Within r²SCAN, BiTh2TaO8 (114) (I-42m, tetragonal) is found to have a surface energy of 1.02 J/m².
MgB2C2 (Cmce, orthorhombic) was studied in r²SCAN, where its density equals 2.45 g/cm³, its energy above competing phases equals -111 meV/atom and its cohesive energy equals 6.08 eV/atom.
In17CmAs6Se36 (P1, triclinic) was studied in HSE, where its theoretical band gap equals 1.45 eV.
Sm3SbO7 (011) (Cmcm, orthorhombic) was studied in r²SCAN, where its surface energy equals 1.04 J/m².